[PBEsol ΔSCF on r2SCAN+rVV10 geometries] NiSi(010) (clean surface, Pnma indexing, b = shortest axis), surface Ni atom (bonded to 4 Si, and to N of the adsorbate; 0.4 Å above the adsorbate-free surface's top heavy atom) beside intact adsorbed Ta(NMe2)5, coverage 0.44 per nm² (remark: its lab check passed, but had no case like this; the thin slab distorts; the surface is metastable, as it has a lower form; at best metastable, as a reacted form is lower): core-level Ni 2p3/2 binding-energy shift (relative to the substrate's own line) = -0.77 eV